quartz (SiO2) [P3_221], complex of a carbon atom occupying a silicon lattice site and a lithium interstitial, charge 0, spin 1/2, about C1 symmetry, nucleus: Si with 4 O at 1.61 to 1.64 Å, 2.66 Å from the atom with the most spin by PBEsol on HSE06 geometries -> spin density integrated over the atom's Voronoi cell 0.007 electrons
ordered Ga0.875Al0.125As [F-43m], silicon interstitial, alloy with an ordered atomic arrangement by DD-RSH-CAM -> d_min(Si–Ga), q = +2 2.64 angstrom, d_min(Si–Ga), q = 0 2.27 angstrom
AlN, complex of a silicon atom occupying an aluminum lattice site and interstitial nitrogen, charge -1, spin 1/2, about C1 symmetry, nucleus: Al with 4 N at 1.89 to 1.93 Å, 2.7 Å from the atom with the most spin by r2SCAN on HSE06 geometries (remark: this charge is never the stable one) -> ²⁷Al CQ -1.83 MHz, spin density integrated over the atom's Voronoi cell 0.085 electrons
non-crystalline In–Ga–Zn oxide with [In]:[Ga]:[Zn] = 1:1:2, O atom (bonded to 4 Zn; 3.06 Å from the defect) at an O vacancy holding one H (charge +1; as H on metal; the missing O was bonded to 2 Ga and 1 Zn; nearest metals Ga at 1.7 Å, Zn at 2.1 Å, Ga at 2.4 Å, Zn at 3.5 Å and Zn at 3.6 Å) by r2SCAN (remark: such values missed their lab check; a learned potential made the glass) -> ¹⁷O quadrupolar coupling constant C_Q 2.10 MHz, η (EFG) 0.35
Nb3 cluster adsorbed on the bare WC(0001) surface with W termination, lowest-energy structure found, unreacted with the surface by RPBE (remark: the same calculation in r2SCAN+rVV10 missed its lab check) -> island binding energy per atom with respect to well-separated adatoms (> 0 if bound) 0.38 eV, energy required to detach a single atom from the cluster onto the bare surface as an isolated adatom 0.62 eV, energy per atom above the bulk-metal reference 0.65 eV, Eb/n relative to isolated gas-phase atoms (positive = bound) 5.73 eV
amorphous In-Ga-Zn oxide (In:Ga:Zn = 1:1:4), O atom (neighbours Ga at 1.85 Å (which has 4 O), Zn at 1.91 Å (4 O), In at 2.11 Å (5 O)), defect-free, quenched sample 5, 1 eV broadening, energy scale calibrated to ZnO's measured peak by LAK with a full core hole on r2SCAN geometries (remark: such values missed their lab check; a learned potential made the glass) -> X-ray absorption onset E_onset at the O K edge (0.25 Mb criterion) 531.80 eV, O K-edge XAS centroid (528–548 eV) 538.69 eV, O K-edge XAS peak position (1st of 4 peaks) 533.9 eV, E_peak (O K-edge XAS, 2nd of 4 peaks) 537.2 eV, oxygen K-edge NEXAFS peak position (3rd peak out of 4) 539.5 eV, O K-edge XAS peak position (4th of 4 peaks) 544.9 eV
bare p(2×2)-reconstructed Si(100) with tilted dimers, reaction H2O → OH* + H* (dissociative adsorption), simulation cell of area 1.18 nm² by r2SCAN+rVV10 -> ZPE(TS) − ZPE(adsorbed reactants) -0.15 eV, ΔE_ZPE of the TS, referenced to infinitely separated reactants -0.04 eV, zero-point energy correction to the adsorption energy before reaction 0.11 eV
ordered PbZr0.5Ti0.5O3 [R3m], iron interstitial by r2SCAN -> QTAIM charge of the Fe atom with the defect in the +5 charge state 1.61 e, QTAIM charge of the Fe atom with the defect in the +4 charge state 1.64 e, QTAIM charge of the Fe atom with the defect in the +3 charge state 1.48 e, QTAIM charge of the Fe atom with the defect in the 0 charge state 0.73 e
baddeleyite-type HfO2, complex of a scandium atom occupying a hafnium lattice site and the oxygen vacancy, 3-fold Hf-coordinated O site, mean distance 2.08 Å, total magnetic moment 0 μB for q = +1 and 1 μB for q = 0, metastable configuration for q = 0 by HISS (remark: the host also self-traps holes; such barriers missed their lab check, and real ones can be far lower) -> classical activation energy for hole capture at charge 0, from the CC diagram 2.46 eV, nonradiative hole capture barrier in the Marcus approximation, charge state 0 before capture 2.06 eV
gaseous CrO2H(NMe2), name: (dimethylamido)hydridodioxochromium by binary-encounter-Bethe (BEB) theory on G0W0 levels//ωB97X-D3(BJ) (remark: not checked against measurements) -> total electron impact ionisation cross-section at 100 eV 14.8 Å², total electron impact ionisation cross-section at 200 eV 12.4 Å², total electron impact ionisation cross-section at 500 eV 7.67 Å², total electron impact ionisation cross-section at 1000 eV 4.75 Å²
the gas-phase dissociative ionization e⁻ + As(NH2)(NHtBu)2 → As(NHtBu)2 + NH2⁺ + 2 e⁻ by ωB97M-V//ωB97X-D3(BJ) (remark: not checked against measurements) -> 0 K thermochemical limit for the reaction 14.07 eV
SiCl3 adsorbed on Ni-terminated δ-Ni2Si(100) (axes b < a < c) precovered with 2.9 PF3 per nm², 1.05 nm² cell by rev-vdW-DF2 -> adsorbate net charge from Bader charge analysis -0.01 e, change in work function due to adsorption 0.13 eV, maximum harmonic vibrational wavenumber of the adsorbate 533 cm⁻¹
reaction Al(CH3CH(CH2)CH3)2(N(CH3)2)* → Al(CH3CH(CH2)CH3)(N(CH3)2)* + CH3CH(CH2)CH3* on Al-terminated D023-ZrAl3(110) by optB88-vdW//rev-vdW-DF2 (remark: this method puts whole depositions too far uphill) -> reaction energy with each species adsorbed separately -0.35 eV
carbon-depositing step CCHCHCHCC* → CCHCHCHC* + C* on the (100) face of rhodium by rev-vdW-DF2 -> carbon–carbon distance in the transition structure (bond being broken) 1.89 angstrom, magnitude of the imaginary frequency at the transition state in the rigid-slab approximation 392 cm⁻¹, net QTAIM charge on the adsorbate in the transition state -0.99 e, change in forward activation energy on including zero-point energy -0.06 eV
amorphous InGaZnO4, Zn atom (bonded to 5 O; 2.29 Å from the defect) at an O vacancy holding one H (charge -1; as H on metal; the missing O was bonded to 1 In and 2 Ga; nearest metals Ga at 1.7 Å, Ga at 1.8 Å, In at 2.4 Å, Zn at 2.8 Å and Zn at 3.2 Å) by LAK on r2SCAN geometries (remark: such values missed their lab check; a learned potential made the glass; metals trap two of the electrons, and in HSE06 such forms are almost never as stable as charge +1) -> C_Q(⁶⁷Zn) -19.1 MHz
single Cl atom inserted into amorphous W2N, in one cell, at the highest saddle of the easiest endless path, with nearby atoms W 2.40, W 2.47, W 2.49, N 2.57, W 2.57, N 2.62, N 2.66, W 2.71, W 2.95 Å away, without zero-point energy by r2SCAN (remark: not checked against measurements; the glass itself settled at a saddle, which makes this unsure; for H in metallic glasses such barriers are mostly above the measured ones; a learned potential made the glass) -> permeability activation energy EΦ per atom referenced to Cl2(g) 4.12 eV